First-principles data

Crystal, Space group, System, Functional, Remark, Result
PbN3Br, P21/m, -, PET-OMAD-S (machine-learned potential), -, shear modulus (Hill average) 16.79 GPa; Young's modulus (Hill average) 44.30 GPa; Poisson's ratio (Hill average) 0.320; longitudinal speed of sound in a polycrystal 3.211 km/s; transverse speed of sound in a polycrystal 1.654 km/s; elastic Debye temperature 211.1 K
CdMn3O4, Pmmm, -, r2SCAN, not the ground state, density 6.118 g/cm³; mean distance to the nearest neighbour 2.222 Å; lattice constant a 3.187 Å; lattice constant b 4.544 Å; lattice constant c 6.396 Å; mean distance from the Mn site to its 6 nearest neighbours 2.244 Å
AlCo3, Pm-3m, "+3% biaxial strain in the (001) plane, other dimensions held", SCAN, -, "density of states within about 0.2 eV of the Fermi level 0.414 states/eV per atom; mean Fermi velocity 3.578 10⁵ m/s; spin polarisation near the Fermi level -8.62 %; largest spin moment on one atom 1.574 μB; energy relative to the unstrained cell 23.09 meV/atom; mean in-plane stress, positive in tension 10.26 GPa"
AlIn3ScN5, R3m, -, SevenNet-0 (machine-learned potential), -, shear modulus (Hill average) 51.26 GPa; Young's modulus (Hill average) 136.0 GPa; elastic constant C11 210.2 GPa; elastic constant C12 92.25 GPa; elastic constant C13 80.46 GPa; elastic constant C33 249.1 GPa
HfTi3C3Si, R3m, +1% uniaxial strain along [0001], r2SCAN, -, lattice constant a 3.135 Å; lattice constant c 34.83 Å; density 6.487 g/cm³; mean distance to the nearest neighbour 2.219 Å; shortest distance from Ti to its first shell of neighbours 2.101 Å; longest distance from Ti to its first shell of neighbours 2.251 Å
Pb3RuFe2O9, P4/mmm, -, r2SCAN, -, net moment 0.73 μB per atom
ThCs2Cl6, Fm-3m, -, PBEsol, -, density 3.861 g/cm³; mean distance to the nearest neighbour 2.910 Å; lattice constant a 10.69 Å; mean distance from the Th site to its 6 nearest neighbours 2.661 Å
Hg3Zn3Se5Te, P3m1, -, PBEsol, -, elastic constant C44 16.73 GPa; Poisson's ratio (Hill average) 0.348; longitudinal speed of sound in a polycrystal 3.355 km/s; transverse speed of sound in a polycrystal 1.620 km/s; elastic Debye temperature 181.9 K
TaZrMg2N4, Cmmm, -, RPA@r²SCAN, -, energy relative to the P2/m order -23.41 meV/atom
Bi4S3, R-3m, -, LDA, doubtful: it includes the strain energy of another functional's geometry, energy of formation -0.38 eV per atom
TiSi, Cmmm, +1% uniaxial strain along [001], HSE06, -, volume 14.4 Å³ per atom
Pd10VHf, C2/m, -, BEEF-vdW, -, net moment 0.12 μB per atom
Ba2CoZnN, P4/mmm, -, r2SCAN, -, density of states within about 0.2 eV of the Fermi level 0.551 states/eV per atom; shear modulus (Hill average) 29.37 GPa; Young's modulus (Hill average) 75.28 GPa; elastic constant C11 97.92 GPa; elastic constant C12 22.65 GPa; elastic constant C13 20.47 GPa
Zr2Ta3NbN2, P4mm, -1.6% biaxial strain in the (001) plane, r2SCAN, -, strain normal to the (001) plane 1.504 %
CdLi4N2, C2/m, biaxially strained by -2.4% in the (0001) plane, MACE-MPA-0 (machine-learned potential), -, volume 10.9 Å³ per atom
KAlS2, C2, -, SCAN, doubtful: it includes the strain energy of another functional's geometry, energy of formation -1.49 eV per atom